r²SCAN gives V₃YBa₂O₁₁ (P2₁/c, No. 14) an electrons per atom (filled shells, Ba 5p) of 5.9, a band centre from the valence band top (filled shells, Ba 5p) of -9.81 eV, an electrons per atom (filled shells, Y 4d) of 1.1, a band centre from the valence band top (filled shells, Y 4d) of -2.49 eV, an electrons per atom (filled shells, V 3d) of 3.0 and a band centre from the valence band top (filled shells, V 3d) of -2.81 eV.
r²SCAN gives Zn₃La₄Ge (P4/mmm, No. 123) an electrons per atom (filled shells, Ge 4s) of 1.3, a band centre from the Fermi level (filled shells, Ge 4s) of -7.96 eV, an electrons per atom (filled shells, Ge 4p) of 2.8 and a band centre from the Fermi level (filled shells, Ge 4p) of -1.71 eV.
r²SCAN predicts that Sn₁₂LaCa₃ (P4/mmm, No. 123) has an electrons per atom (filled shells, Sn 5p) of 2.6 and a band centre from the Fermi level (filled shells, Sn 5p) of -2.89 eV.
r2SCAN+rVV10 gives C₁₆H₁₄CdN₆ (P2₁/c, No. 14) an electrons per atom (filled shells, H 1s) of 0.7 and a band centre from the valence band top (filled shells, H 1s) of -6.38 eV.
r²SCAN predicts that Al₄Cu₃PdLa₂ (P4̄m2, No. 115) has an electrons per atom (filled shells, La 5d) of 2.2, a band centre from the Fermi level (filled shells, La 5d) of -2.16 eV, an electrons per atom (filled shells, La 4f) of 0.1, a band centre from the Fermi level (filled shells, La 4f) of -1.73 eV, an electrons per atom (filled shells, Pd 4d) of 9.3 and a band centre from the Fermi level (filled shells, Pd 4d) of -3.61 eV.
r²SCAN predicts that Mn₃Mo₂Si (P6₃/mmc, No. 194) has an electrons per atom (filled shells, Mo 4d) of 5.3, a band centre from the Fermi level (filled shells, Mo 4d) of -2.40 eV, an electrons per atom (filled shells, Mn 3d) of 5.8, a band centre from the Fermi level (filled shells, Mn 3d) of -2.41 eV, an electrons per atom (filled shells, Si 3p) of 3.1 and a band centre from the Fermi level (filled shells, Si 3p) of -4.21 eV.
r²SCAN gives AlBiSr₂O₆ (Fm3̄m, No. 225) an electrons per atom (filled shells, Bi 6s) of 0.9, a band centre from the valence band top (filled shells, Bi 6s) of -9.27 eV, an electrons per atom (filled shells, Bi 6p) of 1.1, a band centre from the valence band top (filled shells, Bi 6p) of -4.64 eV, an electrons per atom (filled shells, Al 3p) of 0.7 and a band centre from the valence band top (filled shells, Al 3p) of -3.91 eV.
r²SCAN gives GaCuCoV (F4̄3m, No. 216) an electrons per atom (filled shells, V 3d) of 4.0, a band centre from the valence band top (filled shells, V 3d) of -2.17 eV, an electrons per atom (filled shells, Co 3d) of 7.9, a band centre from the valence band top (filled shells, Co 3d) of -2.22 eV, an electrons per atom (filled shells, Cu 3d) of 9.7 and a band centre from the valence band top (filled shells, Cu 3d) of -3.81 eV.